{"compound": "Mg3Cd2HgS6", "space_group": "Cm", "system": "neutral S vacancy (site 2 of 6), 36-atom cell, from the pure elements", "method": "HSE06 hybrid DFT", "remark": "doubtful: it includes the strain energy of another functional's geometry", "defect formation enthalpy ΔH_f [eV]": 2.4}
{"compound": "AuTa₄C₂As", "space_group": "P6̄m2", "system": "(112̄0) face, 4.8 Å thick film", "method": "r2SCAN meta-GGA", "mean distance to the closest neighbouring atom [angstrom]": 2.246, "film thickness (nucleus to nucleus) [angstrom]": 4.037, "minimum interatomic distance [angstrom]": 2.062}
{"compound": "PdMg₂O₄", "space_group": "Imma", "system": "Ca-on-Mg substitution (6-fold site), 1 out of 16", "method": "PBE0", "theoretical max. energy gap near E_F [eV]": 3.092, "theoretical electronic gap between occupied and empty levels [eV]": 3.092}
{"compound": "1T-HfSe₂", "system": "I-on-Se substitution, 1 out of 18", "method": "MS2", "remark": "doubtful: it includes the strain energy of another functional's geometry", "ΔE_sub [eV]": 0.6}